Computed values

the Rb2HgSnS4(1 1 0) surface (C2, no. 5) was studied in r²SCAN, where its surface energy per unit area equals 0.2 J m⁻².
the Ir3Sn4(2 0 1) surface (Pnma, no. 62) was studied in r²SCAN, where its surface energy per unit area equals 1.1 J m⁻².
the LaNi2Si(1 3 0) surface (Cmcm, no. 63) (without spin polarization) was studied in r²SCAN, where its surface energy per unit area equals 1.3 J m⁻².
The (10-12) surface of Ta5N6 (P63/mcm) was studied in GGA-PBEsol, where its surface energy per unit area equals 2.2 J m⁻².
Within r2SCAN+rVV10, the Sc3PbN(1 1 0) surface (Pm-3m, no. 221) is found to have a surface energy per unit area of 1.6 J m⁻².
the ZnInAsSe(10-14) surface (R3m, no. 160) was studied in r2SCAN+rVV10, where its surface energy per unit area equals 0.8 J m⁻².
Within r²SCAN, the cadmium metaniobate(3 1 0) surface (Pbcn, no. 60) is found to have a surface energy per unit area of 1.1 J m⁻².
The (310) surface of MnAuSn (F-43m) was studied in r²SCAN, where its surface energy per unit area equals 1.1 J m⁻².